a 3-atom Co cluster on bare C54-TiSi2(001), lowest form found, including any reaction with the surface by RPBE (remark: the same calculation in r2SCAN+rVV10 missed its lab check; may include a change of the surface itself; it reacts with the surface, and a lower structure may well be missing; the thin slab distorts; the surface is metastable, as it has a lower form) -> binding energy per atom against isolated adatoms (positive if bound) 0.25 eV, energy per atom relative to the bulk metal -0.55 eV, binding energy per atom against free atoms (positive if bound) 4.91 eV